crystal  symmetry  system  theory  remark  result  observed
zinc-blende SiGe  F-43m  (110) surface, 9.8 Å film, hydrogen-capped  HSE06  -  valence band maximum below the vacuum level 4.9 eV  -
WSeTe  -  2D sheet  PBEsol  doubtful  valence band maximum below the vacuum level 5.3 eV  -
skippenite (Bi2Se2Te)  R-3m  -  PBE+D3(BJ)  -  a-axis lattice constant 4.227 angstrom; c-axis lattice parameter 28.90 angstrom; mass per unit volume 7.838 g/cm^3; mean nearest-neighbour (NN) spacing 2.946 angstrom; average spacing between neighboring layers 9.634 angstrom  a = 4.183, c = 29.137 Å (tetradymite-type), density 7.94 g/cm³ (skippenite, calculated from X-ray cell)
Ni  Fm-3m  (001) surface, 6.9 Å film  PBEsol  -  surface energy γ 2.7 J m-2  Ni (Fm-3m): mean surface energy 2.28 J/m² (solid-vapor surface)
ZrTiCl$_{8}$  P2  -  LDA  -  atomic volume 23 A^3/atom  -
arsenic  Pm-3m  -  PBE  -  a-axis lattice constant 2.731 angstrom; mass per unit volume 6.106 g/cm^3; mean nearest-neighbour (NN) spacing 2.731 angstrom; mean As–neighbor distance (6 nearest neighbors) 2.731 angstrom  As (grey, R-3m): density 5.727 g/cm³ (298 K)
CsRbI$_{2}$  -  (11-20)-oriented slab, slab thickness ca. 11 Å, Miller indices {110} in the underlying cubic lattice, K substitution at the outermost Rb positions  revPBE+D3(BJ)  -  valence band maximum below the vacuum level 5.2 eV  -
alpha-quartz silicon(IV) oxide (0001) surface  -  film thickness 5.5 Å  PBEsol  -  mean nearest-neighbour (NN) spacing 1.578 angstrom; vertical distance between the film's topmost and bottommost nuclei 4.476 angstrom; shortest interatomic distance d$_{min}$ 1.525 angstrom  -
chalcopyrite CGSe (110) surface  -  film thickness 4.0 Å  LDA  -  calculated energy band gap 2.0 eV  bulk CuGaSe2 (I-42d): band gap 1.68 eV (bulk)
ZrSn$_{3}$S$_{8}$  P2/m  2D sheet, 2 layers thick  PBE+D3(BJ)  -  CBM depth below vacuum 5.9 eV  -
γ-gallium monoselenide  -  2D sheet, 1-layer slab  PBEsol+D3+SOC  -  valence band maximum below the vacuum level 5.8 eV  GaSe (phase not stated): ionisation energy 5.4 eV
Ge3SnSi2N8  Pm  -  r2SCAN  -  hole effective mass (harmonic mean over directions) 1.531 m_e  -
ZrSiC2  P3m1  neutral Zr vacancy (site 2 of 3), 36-atom cell  PBEsol  doubtful  M$_{tot}$ per cell 0.463 μB; largest atomic spin magnetic moment 0.097 μB  -
Cu2GaAlSe4  I-4  neutral Ga vacancy, 40-atom cell, from the pure elements  PBEsol  -  defect formation energy 2.5 eV  -
D019 WCo3  P63/mmc  Mo substituting for W, 1 in 6  PBE  -  substitution energy 0.1 eV  -
B1 caesium chloride (001) surface  -  film thickness 6.9 Å  HSE06  -  calculated lowest direct band-gap energy E$_{dir}$ 5.797 eV  bulk CsCl (Pm-3m): band gap 8.3 eV
elemental silicon  -  (001)-oriented slab, ~10 Å thick, outermost Si replaced by Pb  LDA  doubtful  DOS near E$_{F}$ (about ±0.2 eV) 0.332 states/eV per atom  -
ZrTiSi$_{4}$  F222  point defect Ta$_{Zr}$, on 1 of 6 sublattice sites  PBE  -  a-axis lattice constant 4.945 angstrom; lattice parameter b 8.475 angstrom; c-axis lattice parameter 8.763 angstrom; average distance from the dopant site to its 10 nearest neighbors 2.725 angstrom; volume change per atom -1.230 %  -
Ga3Al2As5  Imm2  (100) surface, 4.1 Å film  SCAN  -  CBM depth below vacuum 3.7 eV  -
RbO (100) surface  Immm  film thickness 6.2 Å  TPSS  -  CBM depth below vacuum 1.1 eV  -
TiWO5  Pmn21  (100) surface, 5.7 Å film  r2SCAN  -  CBM depth below vacuum 5.3 eV  -
Sr$_{4}$Pt$_{3}$AuAs$_{4}$  Pmm2  neutral point defect Va$_{Pt}$ (site 2 of 3), 24-atom supercell  PBE  -  mean outward relaxation of the nearest neighbours around the defect 0.078 angstrom; maximum atomic displacement in the host lattice 0.079 angstrom  -
GaAlO$_{3}$ (10-11) surface  R-3  film thickness 4.1 Å  PBE  -  mean nearest-neighbour (NN) spacing 1.851 angstrom; vertical distance between the film's topmost and bottommost nuclei 2.651 angstrom; shortest interatomic distance d$_{min}$ 1.837 angstrom  -
Cu$_{2}$ScN$_{2}$I (100) surface  I-4m2  film thickness 6.1 Å  SevenNet-l3i5 (machine-learned potential)  -  surface energy γ 0.4 J m-2  -